DFT results

formula & symmetry & method & calculated energy band gap [eV] \\
\hline
monoclinic Tl2ThSnTe4 & P2/m & hybrid DFT (HSE06) & 1.12 \\
tetragonal Zr3Au4Sn4 & I-42m & hybrid DFT (HSE06) & 0.59 \\
monoclinic Cu2Br3F & C2/m & hybrid DFT (HSE06) & 1.09 \\
orthorhombic Rb3AsSe4 & Pnma & hybrid DFT (HSE06) & 2.31 \\